gas-phase reaction BH2(NiPr2) → BH3 + iPrN=CMe2 / ωB97M-V//PBE0-D3(BJ) (remark: not checked against measurements) / reaction enthalpy at 298 K 230.6 kJ mol⁻¹ / ΔG (298 K, 1 bar) 178 kJ mol⁻¹ / ΔG (500 K, 1 bar) 143 kJ mol⁻¹ / ΔG (700 K, 1 bar) 108 kJ mol⁻¹
gas-phase reaction Zn(C2H5)Br → ZnBr + C2H5 / RPBE//PBE0-D3(BJ) (remark: not checked against measurements) / reaction enthalpy at 298 K 245.3 kJ mol⁻¹
gas-phase reaction Al(CH2CHCH2)(N(CH3)2)2 → AlH(CH2CHCH2)(N(CH3)2) + CH3NCH2 / ωB97M(2)//PBE0-D3(BJ) (remark: not checked against measurements) / reaction enthalpy at 298 K 166.3 kJ mol⁻¹
the gas-phase abstraction Ni(dmap)2 + OH → Ni(CH3N(CH3)CH2CH(CH2)O)(dmap) + H2O, dmap: 1-dimethylamino-2-propoxide / ωB97M-V//ωB97X-D3(BJ) (remark: this method missed its lab check on transition metals' reaction enthalpies) / enthalpy of reaction at 298 K -61.6 kJ mol⁻¹ / ΔG of reaction at 100 °C and 1 bar -70.5 kJ mol⁻¹ / ΔG of reaction at 200 °C and 1 bar -73.0 kJ mol⁻¹ / ΔG of reaction at 300 °C and 1 bar -75.6 kJ mol⁻¹ / ΔG of reaction at 400 °C and 1 bar -78.3 kJ mol⁻¹
gas-phase ligand exchange Ru(acac)2(CO)2 + Si2H6 → RuH(acac)(CO)2 + CH3C(O)CHC(CH3)OSiH2SiH3, acac: acetylacetonate / PW6B95-D3(BJ)//ωB97X-D3(BJ) (remark: not checked against measurements) / enthalpy of reaction at 298 K 21.7 kJ mol⁻¹
gas-phase reaction Si(OMe)4 + H2O → Si(OH)(OMe)3 + MeOH / ωB97M(2)//PBE0-D3(BJ) (remark: not checked against measurements) / reaction enthalpy at 298 K 3.7 kJ mol⁻¹
the gas-phase reaction Al(CH3CH(CH3)O)(C2H5)2 → AlH(CH3CH(CH3)O)(C2H5) + C2H4 / ωB97M(2)//PBE0-D3(BJ) (remark: the same calculation in ωB97M-V missed its lab check) / reaction enthalpy at 298 K 119.9 kJ mol⁻¹
abstraction SiH3Cl(g) + H(g) → SiH3(g) + HCl(g) / PBE0-D3(BJ)//ωB97X-D3(BJ) / enthalpy of reaction at 298 K 24.1 kJ mol⁻¹
gas-phase reaction HF + SiH3OSiOSiH3 → SiHF(OSiH3)2, second reactant: a molecular model of a twofold Si, which is a silylene; surface modeled: silica / ωB97M-V//ωB97X-D3(BJ) (remark: not checked against measurements) / enthalpy of reaction at 298 K -292.1 kJ mol⁻¹ / ΔG of reaction at 100 °C and 1 bar -239.1 kJ mol⁻¹ / ΔG of reaction at 200 °C and 1 bar -224.2 kJ mol⁻¹ / ΔG of reaction at 300 °C and 1 bar -209.1 kJ mol⁻¹ / ΔG of reaction at 400 °C and 1 bar -193.9 kJ mol⁻¹
the gas-phase reaction Co(iPr-amd)2 + NH3 → Co(NH2)(iPr-amd) + HiPr-amd, iPr-amd: N,N'-diisopropylacetamidinato / PBE0-D3(BJ) (remark: not checked against measurements) / reaction enthalpy at 298 K 96.8 kJ mol⁻¹ / reaction entropy at 298 K and 1 bar 56 J/(mol K)
the gas-phase reaction H2O + SiH(OSiH3)3 → H2 + Si(OH)(OSiH3)3, second reactant: a molecular model of a hydride; surface modeled: silica / ωB97M-V//ωB97X-D3(BJ) (remark: not checked against measurements) / enthalpy of reaction at 298 K -106.8 kJ mol⁻¹ / ΔG of reaction at 100 °C and 1 bar -101.9 kJ mol⁻¹ / ΔG of reaction at 200 °C and 1 bar -100.6 kJ mol⁻¹ / ΔG of reaction at 300 °C and 1 bar -99.5 kJ mol⁻¹ / ΔG of reaction at 400 °C and 1 bar -98.7 kJ mol⁻¹
gas-phase reaction Al(NEt2)3 → AlH(NEt2)2 + EtN=CHMe / ωB97M(2)//PBE0-D3(BJ) (remark: not checked against measurements) / reaction enthalpy at 298 K 142.7 kJ mol⁻¹
homogeneous gas-phase protolytic reaction between TaCl5 and HCOOH producing Ta(HCOO)Cl4 and HCl / PBE0-D3(BJ)//ωB97X-D3(BJ) (remark: the same calculation in ωB97M-V missed its lab check on transition metals' reaction enthalpies) / enthalpy of reaction at 298 K -14.0 kJ mol⁻¹
the gas-phase silylation RhH(CO)4 + SiH4 → Rh(SiH3)(CO)4 + H2 / PBE0-D3(BJ)//ωB97X-D3(BJ) (remark: not checked against measurements) / enthalpy of reaction at 298 K -34.1 kJ mol⁻¹
the gas-phase insertion TiCl4 + SiF2 → Ti(SiClF2)Cl3 / r²SCAN-D4//ωB97X-D3(BJ) (remark: the same calculation in ωB97M-V missed its lab check on transition metals' reaction enthalpies) / enthalpy of reaction at 298 K -72.5 kJ mol⁻¹
the gas-phase reaction SiH2(NHtBu)2 → Si(NHtBu)2 + H2 / ωB97M-V//PBE0-D3(BJ) / reaction enthalpy at 298 K 125.8 kJ mol⁻¹ / ΔG (298 K, 1 bar) 91 kJ mol⁻¹ / ΔG (500 K, 1 bar) 67 kJ mol⁻¹ / ΔG (700 K, 1 bar) 44 kJ mol⁻¹
gas-phase reaction SiCl3N(C(CH3)(NCH3))(CH3) → CH3NC(CH3)NCH2 + SiHCl3 / r²SCAN-D4//PBE0-D3(BJ) (remark: not checked against measurements) / reaction enthalpy at 298 K 215.2 kJ mol⁻¹
gas-phase reaction TiI4 + H2O → TiI3(OH) + HI / ωB97M-V//PBE0-D3(BJ) (remark: not checked against measurements) / reaction enthalpy at 298 K -8.3 kJ mol⁻¹ / ΔG (298 K, 1 bar) -20 kJ mol⁻¹ / ΔG (500 K, 1 bar) -29 kJ mol⁻¹ / ΔG (700 K, 1 bar) -39 kJ mol⁻¹
gas-phase reaction Zr(CH3O)(MeCp)2(CH3) → Zr(cyclo[C(CH2)CHCHCHCH])(MeCp)(CH3) + CH3OH / PBE0-D3(BJ) (remark: not checked against measurements) / reaction enthalpy at 298 K 219.3 kJ mol⁻¹ / reaction entropy at 298 K and 1 bar 157 J/(mol K)
the gas-phase reaction MoOF4 + NH3 → MoOF3(NH2) + HF / CCSD(T)//PBE0-D3(BJ) (remark: not checked against measurements) / reaction enthalpy at 298 K 38.6 kJ mol⁻¹
gas-phase reaction RuCp(dmpd) + H2 → Ru(dmpd)H + CpH, dmpd: 2,4-dimethylpentadienyl / CCSD(T)//PBE0-D3(BJ) (remark: not checked against measurements) / reaction enthalpy at 298 K 308.1 kJ mol⁻¹
gas-phase reaction Ga(NEtMe) → GaH + MeN=CHMe / CCSD(T)//PBE0-D3(BJ) (remark: not checked against measurements) / reaction enthalpy at 298 K 157.7 kJ mol⁻¹
gas-phase reaction Zr(NiPr2)(OMe)3 → ZrH(OMe)3 + iPrN=CMe2 / PBE0-D3(BJ) (remark: not checked against measurements) / reaction enthalpy at 298 K 171.7 kJ mol⁻¹ / reaction entropy at 298 K and 1 bar 178 J/(mol K)
gas-phase reaction CoCp(CO) + HOSiH2OSiH2OH → CoH(OSiH2OSiH2OH)Cp(CO), second reactant: a molecular model of a pair of neighbouring silanols; surface modeled: silica / ωB97M-V//ωB97X-D3(BJ) (remark: not checked against measurements) / enthalpy of reaction at 298 K 5.8 kJ mol⁻¹ / ΔG of reaction at 100 °C and 1 bar 89.6 kJ mol⁻¹ / ΔG of reaction at 200 °C and 1 bar 112.7 kJ mol⁻¹ / ΔG of reaction at 300 °C and 1 bar 135.9 kJ mol⁻¹ / ΔG of reaction at 400 °C and 1 bar 159.0 kJ mol⁻¹
the gas-phase reaction Al(OiPr)3 → AlH(OiPr)2 + Me2CO / r²SCAN-D4//PBE0-D3(BJ) (remark: not checked against measurements) / reaction enthalpy at 298 K 179.0 kJ mol⁻¹
gas-phase oxidative addition Ru(Me-amd)2(CO) + H2 → RuH2(Me-amd)2(CO), Me-amd: N,N'-dimethylacetamidinate / PW6B95-D3(BJ)//ωB97X-D3(BJ) (remark: the same calculation in ωB97M-V missed its lab check on transition metals' reaction enthalpies; a species has a lower, rearranged form) / enthalpy of reaction at 298 K 21.6 kJ mol⁻¹
the gas-phase reaction Al(CH3CH(CH3)O)Cl2 → Al(CH3)Cl2 + CH3CHO / rev-vdW-DF2//PBE0-D3(BJ) (remark: not checked against measurements) / reaction enthalpy at 298 K 147.4 kJ mol⁻¹
gas-phase reaction BCl2(NiPr2) → BCl2(NHiPr) + propene / ωB97M(2)//PBE0-D3(BJ) (remark: not checked against measurements) / reaction enthalpy at 298 K 59.3 kJ mol⁻¹
gas-phase reaction Al(CH3CH(CH2)CH3)Cl2 → Al(CH3CH(CH2)CH3)Cl + Cl / ωB97M(2)//PBE0-D3(BJ) (remark: not checked against measurements) / reaction enthalpy at 298 K 496.8 kJ mol⁻¹
the gas-phase reaction SiH3N(C(CH3)(NCH3))(CH3) → SiH3N(C(CH3)(N))(CH3) + CH3 / ωB97M(2)//PBE0-D3(BJ) (remark: not checked against measurements) / reaction enthalpy at 298 K 333.0 kJ mol⁻¹
gas-phase reaction SiCl(CH3)3 + Si(OSiH3)3 → Si(CH3)3 + SiCl(OSiH3)3, second reactant: a molecular model of an E′ centre, which is a threefold Si with an unpaired electron; surface modeled: silica / PW6B95-D3(BJ)//ωB97X-D3(BJ) (remark: not checked against measurements) / enthalpy of reaction at 298 K -5.2 kJ mol⁻¹
gas-phase reaction Zn(OtBu)2 + NH3 → Zn(NH2)(OtBu) + tBuOH / PBE0-D3(BJ) (remark: not checked against measurements) / reaction enthalpy at 298 K 17.6 kJ mol⁻¹ / reaction entropy at 298 K and 1 bar 32 J/(mol K)